Computed values

| compound | space group | system | method | result | measured |
|---|---|---|---|---|---|
| Pr2Cu5Al5 | Pmmm, No. 47 | - | DFT-r2SCAN | incompressibility 105 GPa | - |
| Zr4N5 | C2/m | - | DFT-PBEsol | ρ_el-ph (T = 300 K, lowest-resistivity direction) 41.54 μΩ·cm; ρ_max/ρ_min over crystal directions 4.18; phonon-limited electrical resistivity at 77 K from the Ziman formula 5.41 μΩ·cm; temperature coefficient of resistivity (TCR) due to electron-phonon scattering at 300 K 0.459 % per K; electron mean free time in the Drude model at 300 K 8.7 fs; PBEsol plasma energy 2.83 eV | - |
| (10-13) Sc3Cu2Ga surface | P-3m1, No. 164 | - | DFT-r2SCAN | surface formation energy 1.5 J m⁻² | - |
| Li2Zn2W2O9 | P-3c1 | - | r2SCAN+rVV10 | enthalpy of formation -2.2 eV per atom | - |
| brown phase BaNd2CuO5 | - | - | DFT-r2SCAN | enthalpy of formation -2.9 eV per atom | - |
| (001) CeOs2Si2 surface | I4/mmm, No. 139 | - | DFT-r2SCAN | work function Φ 2.1 eV | - |
| La4PtIn12 | Im-3m, No. 229 | - | DFT-r2SCAN | Drude plasma frequency calculated with r2SCAN 3.07 eV; 300 K resistivity of 8-nm-wide square nanowires calculated with the r²SCAN functional 65.7 μΩ·cm; phonon-limited resistivity at 77 K from the Ziman formula (r2SCAN) 6.48 μΩ·cm; electron mean free time in the Drude model at 300 K 16.6 fs; r2SCAN phonon-limited TCR at 300 K 0.345 % per K; r2SCAN electrical resistivity anisotropy ratio (max/min) 1.00 | - |
| Na3InO3 | P-1, No. 2 | - | AMSET without the carriers' screening of phonons (r2SCAN's bands fitted to HSE06's, with spin-orbit coupling) | relative contribution of polar optical phonons to electron scattering in the pure crystal at 900 K 100 %; AMSET peak σS² along the most favourable axis divided by σS² along the least favourable axis at equal n-type doping and 900 K 1.2; n-type PF_max at 900 K (AMSET, best axis) 2.2 μW/(cm K²); electron conductivity σ_n at 900 K (10¹⁹ electrons/cm³, AMSET) 9 S/cm; electron drift mobility μ computed using AMSET at a carrier density of 10¹⁹ cm⁻³ and 900 K 6 cm²/(V s) | - |
| (0001) Ca2AsBr surface | R-3m, No. 166 | - | r2SCAN+rVV10 | ionization energy 4.5 eV | - |
| GaAl3N4 | Cm | - | DFT-r2SCAN | lattice contribution to the thermal conductivity at 300 K, maximized over direction (Boltzmann equation, r2SCAN functional) 173.15 W m-1 K-1 | - |
| La5Zn2O2 | Ima2, No. 46 | - | r2SCAN+rVV10 | crystallographic density D_x 6.09 g/cm^3; energy above the lowest-energy combination of other phases 74 meV/atom; cohesive energy E_c 4.82 eV per atom; density of states at the Fermi energy 0.54 per eV per atom | - |
| K2VF5 | P4/mmm, No. 123 | - | DFT-r2SCAN | total magnetic moment per atom 0.0 μ_B/atom | - |
| Y4SnTe3 | Cmmm | - | DFT (LDA) | V/N 28 Å3/atom | - |
| FeIrO4 | I41md | - | r2SCAN+U | incompressibility 225 GPa | - |
| TiGeSi | Cmcm, No. 63 | spin-orbit: if heavy | DFT-r2SCAN | r2SCAN electron-phonon resistivity at 300 K in the lowest-resistivity direction, including any SOC correction 17.31 μΩ·cm; ratio of worst-direction to best-direction resistivity in r2SCAN, after any SOC correction 2.85; Ziman resistivity ρ_e-ph at T = 77 K (r²SCAN plus SOC correction, if any) 2.05 μΩ·cm; temperature coefficient of resistivity (TCR) due to electron-phonon scattering at 300 K 0.403 % per K; τ_Drude (300 K, r2SCAN, SOC-corrected where applicable) 19.9 fs; ω_p (r2SCAN + SOC correction, if any) 3.27 eV | - |
| Sr2Pd3Bi5 | Cmc21, No. 36 | - | r2SCAN+rVV10 | V/N 26 Å3/atom | - |
| cubic double perovskite Ba2YMoO6 | - | - | DFT-r2SCAN | V/N 15 Å3/atom | - |
| Sc10Ge3Te3 | P-62m, No. 189 | - | DFT-r2SCAN | incompressibility 82 GPa | - |
| La2MgGeO6 | R-3, No. 148 | - | r2SCAN+rVV10 | r2SCAN-BTE κ_l ∥ a at 300 K 3.04 W m-1 K-1; BTE-calculated b-direction phonon thermal conductivity κ_ph at 300 K in r2SCAN 3.04 W m-1 K-1; κ_L along c at 300 K (r2SCAN-BTE) 4.10 W m-1 K-1; κ-weighted median phonon MFP (r2SCAN, BTE, 300 K) 7.8 nm; isotopically pure average lattice thermal conductivity at 300 K (r2SCAN, BTE) 3.42 W m-1 K-1; four-phonon contribution to the total scattering rate of heat-carrying phonons at 300 K (BTE, r2SCAN) 14.9 % | - |
| R-phase BiFeO3 | - | - | HSE06 with independent particles | constringence from HSE06 hybrid-functional bands 15.0; electronic dielectric constant ε_∞ (HSE06, IPA) 5.73; linear absorption coefficient at a wavelength of 193 nm from HSE06 hybrid-functional bands 89.09 per μm | - |
| ScNi2Al | Fm-3m, No. 225 | wavelength: 633, thickness: 10 | DFT-PBEsol | spectrally averaged (400–700 nm) volume-normalised absorption of a small nanosphere in water 18.4 μm² per μm³; spectrally averaged (700–1350 nm) volume-normalised absorption of a small nanosphere in water 8.8 μm² per μm³; ⟨ε_2^inter⟩ (λ = 800–2500 nm) 29.6 | - |
| (20-23) LiSrCd4 surface | P6/mmm, No. 191 | - | DFT-r2SCAN | surface formation energy 0.7 J m⁻² | - |
| ZrI2 | R3m, No. 160 | - | HSE06+D3 | enthalpy of formation -1.1 eV per atom | ZrI2 (phase not stated): formation enthalpy = -259 kJ/mol (298 K) |
| Zr3PbO | Cmcm | - | DFT-r2SCAN | modulus of rigidity 43 GPa; E-modulus 117 GPa | - |